formula  space group  system  method  remark  result  experiment
α-SnO  -  -  a calculation of effective masses (r2SCAN on HSE06's structure, without spin-orbit coupling)  or more  energy separation between the highest and second-highest valence bands at the VBM k-point 3.00 eV; minimum splitting between the top two valence bands near the VBM 3.00 eV  -
W$_2$O$_5$Cl$_2$  #35  -  r2SCAN+D4  -  calculated E$_P$ at the smallest direct gap 1.49 eV  -
Y2AsS  R-3m  -  r2SCAN  -  E$_{form}$ -2.08 eV atom⁻¹  -
Ba$_3$Ga$_3$Si$_2$AsO$_{14}$  #150  -  r2SCAN, of the electrons alone, at long wavelengths  -  refractive index n 1.802; birefringence 0.014  -
Ca$_4$Pd$_7$Ge$_6$  #139  -  r2SCAN  -  E$_{form}$ -0.70 eV atom⁻¹  -
Bi$_2$MgI$_2$  #166  -  r2SCAN  -  magnetic moment 0.00 μ_B/atom  -
Pb2O3  R-3  -  r2SCAN with independent particles and r2SCAN's gap, at long wavelengths  -  Δn(ω→0) in the IPA 0.085; zero-frequency IPA refractive index n(0) 2.37  -
TbB$_3$O$_6$  #15  -  r2SCAN+rVV10  -  crystallographic density D$_x$ 5.02 g/cm³; signed distance to the hull of all other phases (positive above) 25 meV/atom  -
SrZnGe  #194  -  PBEsol  -  resistivity ρ at 300 K 94.6 micro-ohm cm  -
Ta$_5$Mo$_2$Re  #99  -  r2SCAN  -  E$_{form}$ -0.26 eV atom⁻¹  -
Mg4Pt5ZnGe5  I-4m2  -  r2SCAN  -  crystallographic density D$_x$ 9.16 g/cm³; signed distance to the hull of all other phases (positive above) 36 meV/atom; cohesive energy 4.31 eV atom⁻¹; N(E$_F$) 0.42 per eV per atom  -
ZnThTeO$_6$  #149  -  r2SCAN  -  magnetic moment 0.00 μ_B/atom  -
CdSbSe$_2$I  #12  -  r2SCAN+rVV10  -  electron band mass 0.34 m0  -
Na$_2$TiOBr$_4$  #44  -  HSE06  -  calculated smallest valence-to-conduction band separation at the same k-point 3.25 eV  -
LiCaAcN$_2$  #156  -  r2SCAN+rVV10  -  magnetic moment 0.00 μ_B/atom  -
BiSbAsF9  C2  -  r2SCAN  -  E$_{form}$ -2.42 eV atom⁻¹  -
ThSbTe  #129  -  rev-vdW-DF2  -  E$_{form}$ -1.06 eV atom⁻¹  -
BeAs  #216  -  r2SCAN+rVV10  -  crystallographic density D$_x$ 4.10 g/cm³; cohesive energy 3.37 eV atom⁻¹; N(E$_F$) 0.56 per eV per atom  -
MgS$_2$  #58  -  r2SCAN+rVV10  -  largest principal effective mass of holes 7.08 m0; energy separation between the highest and second-highest valence bands at the VBM k-point 0.02 eV; smallest vertical gap to the next band up among states near the conduction band edge 0.00 eV; minimum splitting between the top two valence bands near the VBM 0.00 eV  -
SrTi$_2$SnO$_6$  #160  -  r2SCAN with independent particles and HSE06's gap  -  high-frequency dielectric constant ε$_∞$ in the independent-particle approximation 5.66; polarization anisotropy of the absorption onset 0.15 eV; photovoltaic efficiency limit for an absorber thickness of 500 nm 5.7 %; absorption coefficient at 589 nm 0.00 per μm  -
CaHgB$_4$O$_8$  #2  -  DD-r2SCANH with spin-orbit coupling  -  calculated band gap E$_g$ 7.29 eV  -
RhSBr  Pmmn  -  r2SCAN+rVV10  -  cell volume per atom 21.8 Å³/atom  -
LaLuAg$_2$Te$_4$  #35  -  HSE06  -  calculated band gap E$_g$ 1.29 eV  -
SrMgBiH  #156  temperature: 600, doping: 20  r2SCAN  -  electron conductivity effective mass m*$_c$ (n = 10²⁰ cm⁻³, T = 600 K) 0.31 m0; N$_v$*K* for electrons (n = 10²⁰ cm⁻³, T = 600 K) 7.1; maximum n-type power factor along the best axis at 600 K (τ = 10 fs) 70.6 μW/(cm K²); transport effective mass of holes for p = 10²⁰ cm⁻³ at 600 K 0.54 m0; Fermi surface complexity factor at 600 K for a hole concentration of 10²⁰ cm⁻³ 2.3; doping-optimized p-type power factor along the most favorable axis at 600 K for a 10 fs scattering time 30.2 μW/(cm K²)  -
GaSi$_2$P  #25  -  G0W0 with spin-orbit coupling  -  calculated band gap E$_g$ 1.54 eV  -
Ir$_2$FeAl  #123  -  r2SCAN  -  maximum local magnetic moment 3.35 Bohr magnetons; magnetization 0.00 T; absolute spin polarisation at the Fermi level 0.0 %; FM stabilisation energy against the most favourable competing order -146 meV per magnetic atom  -
InVSe$_2$  #187  -  r2SCAN+rVV10  -  E$_{form}$ -0.69 eV atom⁻¹  -
cuprostibite (Cu$_2$Sb)  -  -  r2SCAN  -  crystallographic density D$_x$ 8.53 g/cm³; signed distance to the hull of all other phases (positive above) 31 meV/atom; cohesive energy 3.41 eV atom⁻¹; N(E$_F$) 0.27 per eV per atom  density = 8.339 g/cm³
CrFeCo$_2$B$_2$  #42  -  PBE  -  cell volume per atom 8.9 Å³/atom  -
Ti$_2$O$_3$  #60  -  r2SCAN  -  bulk modulus B 215 GPa  Ti2O3 (R-3c): bulk modulus = 207.6 GPa (adiabatic)
Sc$_3$B$_4$  #166  -  LDA  -  E$_{form}$ -0.78 eV atom⁻¹  -
GeCN2  P2/c  -  r2SCAN  -  magnetic moment 0.00 μ_B/atom  -